## aluminium arsenide (AlAs) [F4̄3m], in shear on (111) along [11-2], other stresses relaxed
DFT (r2SCAN) results
true shear stress (at 1.4% shear strain): 0.50 GPa
true shear stress (at 3.5% shear strain): 1.20 GPa
true shear stress (at 7% shear strain): 2.25 GPa
true shear stress (at 10.5% shear strain): 3.15 GPa
true shear stress (at 14% shear strain): 3.92 GPa
true shear stress (at 17.5% shear strain): 4.56 GPa

## zinc(II) oxide (ZnO) [P6₃mc], wurtzite structure, in shear on (0001) along [2-1-10], other stresses relaxed
RPBE results
true shear stress (at 1.4% shear strain): 0.52 GPa
true shear stress (at 3.5% shear strain): 1.30 GPa
true shear stress (at 7% shear strain): 2.56 GPa
true shear stress (at 10.5% shear strain): 3.74 GPa
true shear stress (at 14% shear strain): 4.82 GPa
true shear stress (at 17.5% shear strain): 5.75 GPa

## aluminium nitride (AlN) [P6₃mc], ordered substitutional alloy with Ga occupying 1/8 of the Al sites, wurtzite structure, neutral Al7GaN8 cell of symmetry P3m1, in shear on (10-10) along [-12-10], other stresses relaxed
DFT (r2SCAN) results
true shear stress (at 1.4% shear strain): 1.86 GPa
true shear stress (at 3.5% shear strain): 4.61 GPa
true shear stress (at 7% shear strain): 8.95 GPa
true shear stress (at 10.5% shear strain): 12.8 GPa
true shear stress (at 14% shear strain): 16.0 GPa
true shear stress (at 17.5% shear strain): 18.4 GPa

## germanium (Ge) [Fd3̄m], in shear on (110) along [1-10], other stresses relaxed
RPBE results
true shear stress (at 21% shear strain): 5.28 GPa
true shear stress (at 24.5% shear strain): 5.54 GPa
true shear stress (at 28% shear strain): 5.62 GPa
true shear stress (at 31.5% shear strain): 5.59 GPa
true shear stress (at 35% shear strain): 5.46 GPa